Crystal & Space group & Case & Method & Result \\
\hline
MgPd5Ag2 & I4/mmm, No. 139 & - & HISS & V/N 15.8 Å3/atom \\
BaSrAg2Au2Sn2Se8 & P2, No. 3 & +1% biaxial strain in the (001) plane & DFT (PBEsol) & E_strain 0.542 meV/atom; average in-plane stress (σ_xx + σ_yy)/2 (tensile > 0) 0.339 GPa \\
NiSe & Cmcm & - & MACE-MPA-0 (machine-learned potential) & Voigt–Reuss–Hill shear modulus 22.04 GPa; modulus of elasticity (Hill average) 62.08 GPa; C11 137.6 GPa; C12 105.4 GPa; C13 87.13 GPa; C33 182.1 GPa \\
BaSr2MgTe4 & Imma, No. 74 & - & SevenNet-l3i5 (machine-learned potential) & Voigt–Reuss–Hill shear modulus 13.85 GPa; modulus of elasticity (Hill average) 36.40 GPa; Γ-point frequency of the computational cell's topmost phonon branch 155.5 1/cm; energy measured from that of the P2/m ordering with an unlike-pair fraction of 46% 0.021 meV/atom; Poisson's ratio (Hill) 0.315; isotropic aggregate V_P 3.287 km/s \\
Sc5Au3 & P4/mmm, No. 123 & - & DFT (PBEsol) & volumetric mass density 8.320 g cm⁻³; average nearest-neighbor distance 2.895 angstrom; unit-cell parameter a 3.317 angstrom; lattice constant c 14.79 angstrom; mean distance between the Sc site and its first-shell neighbors 3.182 angstrom \\
ZrTa2Fe3 & P4/mmm, No. 123 & spins ferromagnetic & DFT-LDA & near-Fermi-level density of states (DOS, window half-width ≈ 0.4 eV) 0.908 states/eV per atom; spin polarization around the Fermi energy 37.14 %; largest atomic spin magnetic moment 0.817 Bohr magnetons \\
In5AlP6 & Pm, No. 6 & - & BEEF-vdW & harmonic average of the effective mass of holes over crystal directions 0.171 mₑ \\
Tl2SbBi & R3m, No. 160 & - & DFT (r2SCAN) & calculated band gap 0.00 eV \\